{"compound": "lithium pyrophosphate", "space_group": "P-1", "system": "gap: G0W0, wavelength: 150, thickness: 500", "method": "r2SCAN with independent particles and G0W0's gap, at long wavelengths", "independent-particle refractive index in the long-wavelength limit": 1.47, "long-wavelength birefringence in the independent-particle approximation": 0.015}
{"compound": "In3LaS6", "space_group": "P21/m", "system": "gap: HSE06, wavelength: 589, thickness: 500", "method": "r2SCAN with independent particles and HSE06's gap, at long wavelengths", "independent-particle refractive index in the long-wavelength limit": 2.71, "long-wavelength birefringence in the independent-particle approximation": 0.064}
{"compound": "Ca2VO3", "space_group": "P-3m1", "system": "gap: HSE06, wavelength: 589, thickness: 500", "method": "r2SCAN+U with independent particles and HSE06's gap, at long wavelengths", "independent-particle refractive index in the long-wavelength limit": 2.03, "long-wavelength birefringence in the independent-particle approximation": 0.062}
{"compound": "BaCoO2", "space_group": "P3121", "system": "gap: HSE06, wavelength: 589, thickness: 500", "method": "r2SCAN+U with independent particles and HSE06's gap, at long wavelengths", "independent-particle refractive index in the long-wavelength limit": 1.97, "long-wavelength birefringence in the independent-particle approximation": 0.001}
{"compound": "Hf15SiO32", "space_group": "P1", "system": "gap: HSE06, wavelength: 589, thickness: 500", "method": "r2SCAN with independent particles and HSE06's gap, at long wavelengths", "independent-particle refractive index in the long-wavelength limit": 2.05, "long-wavelength birefringence in the independent-particle approximation": 0.060}
{"compound": "MgAl10O16", "space_group": "R3m", "system": "gap: HSE06, wavelength: 193, thickness: 500", "method": "r2SCAN with independent particles and HSE06's gap, at long wavelengths", "independent-particle refractive index in the long-wavelength limit": 1.68, "long-wavelength birefringence in the independent-particle approximation": 0.009, "measured": "MgAl10O16 (spinel, Fd-3m): refractive index 1.729 (at 589 nm, synthetic)"}